DFT results

According to DFT (r2SCAN), tetragonal Mg7Pt2Au2 [I4/mmm] has an average energy of a set of vacancies of 0.69 eV.